Mn5B6 (Cmmm, no. 65), (131)-oriented surface by r2SCAN meta-GGA → work function 4.82 eV
cubic LiBr(100)/tetragonal ZnSiAs2(100) interface by r²SCAN+rVV10 → work of separation 0.257 J/m², shortest distance across 2.65 Å, interface dipole 0.243 eV
amorphous Al0.9Si0.1N1.03 on 4H-SiC by r2SCAN meta-GGA (remark: a learned potential made the glass) → insulator density 2.95 g/cm³, insulator's optical permittivity 4.29
tetragonal In(101)/trigonal HfSe2(0001) interface by r²SCAN+rVV10 → shortest distance across 3.22 Å, interface dipole -1.07 eV
Cr3Si in contact with BeTe(110) by r2SCAN meta-GGA → interface energy 2.35 J/m²
P63/mmc V2AlC(0001) on F-43m BAs(110) by r²SCAN+rVV10 with HSE06 band edges (remark: this method failed a lab check: a barrier's change between two metals on one substrate) → electron barrier 1.16 eV, hole barrier 0.590 eV
TaS2/ML WS2 contact by r²SCAN+rVV10 with HSE06 band edges (remark: this method failed a lab check: a barrier's change between two contacts, against spectra) → electron barrier 1.98 eV, hole barrier 0.0895 eV
cubic Al(100) contact to cubic BaS(100) by r²SCAN+rVV10 with HSE06 band edges (remark: this method failed a lab check: a barrier's change between two metals on one substrate) → electron barrier 0.483 eV, hole barrier 2.58 eV
cubic TiN(100)/tetragonal Hf2Si(211) interface, lattice match 2 by r²SCAN+rVV10 → work of separation 2.36 J/m², shortest distance across 2.20 Å, contact potential -1.45 eV
Fm-3m Ni(100) on P42/nmc ZrO2(100), fit 3 by r²SCAN+rVV10 with HSE06 band edges (remark: this method failed a lab check: a barrier's change between two metals on one substrate) → electron barrier 1.98 eV, hole barrier 3.71 eV; vs observed: Ni on ZrO2: Schottky barrier for electrons = 3.2 eV (ALD film on (100) Si, internal photoemission); Ni on ZrO2 (cubic): Schottky barrier for holes = 3.76 eV (single crystal, (001) face, yttria-stabilised, about 0.5 monolayer Al at interface, XPS)
HfTa3Ni3Al5 (Cm, no. 8) by DFT (PBEsol) → volume 14.4 Å³/atom
P4/nmm LaOBr(001) on P63mc CdSe(10-10) by r²SCAN+rVV10 → work of separation 0.274 J/m², shortest distance across 3.48 Å, interface dipole 0.0737 eV